Q: What does HSE06 ΔSCF on r2SCAN+rVV10 geometries give for a surface Zr atom (bonded to 6 O, and to Cl of the adsorbate; 1.1 Å below the adsorbate-free surface's top heavy atom) beside the adsorbed product of the step O-H* + AlCl3 → O-AlCl2* + HCl on hydroxylated monoclinic ZrO2(001) surface (7.5 bridging OH/nm²) (adsorbed at an areal density of 0.93/nm²) (remark: its lab check passed, but had no case like this; its calibration, in a metal, may not carry over; the product may have lower forms; less sure for a transition metal in a compound)?
A: The Zr 3d5/2 core ionization energy (relative to the vacuum level of the surface with no adsorbate, calibrated using one experimental peak) is 186.66 eV.